Simulation summary

HfO₂:Zr (2 nm, uncomplexed Zr) on SiO₂ (1.25 nm) by PBEsol → equivalent SiO₂ thickness 1.70 nm